Simulation summary

## gaseous GaCl2(hfac)⁻, doublet, anion of: dichloro(hexafluoroacetylacetonato)gallium
ωB97X-D3(BJ) results
gallium–chlorine distance (centre to ligand): 2.173 Å
gallium–oxygen distance (centre to ligand): 1.857 Å
angle between two Ga–Cl bonds: 112 degrees
smallest Cl–Ga–O bond angle: 110 degrees
largest Cl–Ga–O bond angle: 111 degrees
angle between two Ga–O bonds: 102 degrees